Calculated properties

- α-Al₂O₃, (Si_Al–Ga_Al) defect complex, charge +1, atom: Si with 6 O at 1.75 to 1.88 Å, part of the defect: r2SCAN net Bader charge on Si in the ground state 3.23 e
- amorphous indium-zinc oxide (1:2 In:Zn), Zn atom (bonded to 4 O; 3.88 Å from the defect) (the lower in shift of 2 such) at an O vacancy (charge 0; the missing O was bonded to 4 Zn; nearest metals Zn at 1.6 Å, Zn at 1.7 Å, Zn at 1.8 Å, Zn at 2.4 Å and Zn at 3.4 Å): r2SCAN (remark: not checked against measurements; a learned potential made the glass; with the core hole its sign may differ) ΔE_B(Zn 1s, initial state) with respect to the pristine-film Zn average -0.31 eV, change in the atom's initial-state Zn 1s binding energy on introducing the defect -0.09 eV
- β-Si₃N₄(0001) with surface densities of 6.0 nm⁻² for NH₂ and 6.0 nm⁻² for NH, band of the bend of NH bonded to Ru and Si (mixed with the bend of CH bonded to two C and Ru; the higher in wavenumber of 2 such; one mode per cell) at the reacting site after the step N-H* + RuCp2 → N-Ru(C5H5)* + CpH, supercell cross-section 1.5 nm²: PBEsol (remark: not checked against measurements; the product may have lower forms) surface-normal component of the infrared intensity per cell 34 km/mol
- reaction CuCl* + Al* → AlCl* + Cu* on Al/Cu-terminated θ-CuAl2(101): RPBE//rev-vdW-DF2 (remark: this method puts whole depositions too far uphill) ΔE of reaction with adsorbates at infinite separation -0.36 eV